the reaction Ru(C6H6)(chd)* → Ru(C6H6)* + chd* on Ru(10-15) precovered with 5.9 O per nm² (1.69 nm² cell, chd: 1,3-cyclohexadiene) was studied in harmonic transition-state theory on RPBE//rev-vdW-DF2 (remark: the barrier may be far too high, as the path may not begin at the reactant's lowest pose; the layer rearranges into a higher form than its reference, and a lower one may exist; the search may have missed a lower arrangement of the layer; no saddle was found on the path; may be too fast, as any rise to the separated fragments isn't counted), where its log₁₀ of the reaction probability per gas-surface collision at 300 °C, without blocking by the layer equals -5.3.